DFT results

r²SCAN molecular dynamics predicts that one impact of a neutral 25 eV He atom on bare W(100) slab (0° off-normal, 0 K slab, initial line of flight 1.87 and 1.94 Å from two W atoms of the top layer, depth z positive into the slab from the outermost host atom) (remark: one trajectory, not a mean) has a shortest projectile–atom distance in the 11.9 fs snapshot of 1.02 angstrom, a shortest projectile–atom distance in the 13.7 fs snapshot of 1.36 angstrom, a shortest projectile–atom distance in the 18.3 fs snapshot of 1.46 angstrom, a shortest projectile–atom distance in the 20.4 fs snapshot of 1.92 angstrom, a shortest projectile–atom distance in the 22.4 fs snapshot of 2.47 angstrom and a shortest projectile–atom distance in the 26.3 fs snapshot of 3.67 angstrom.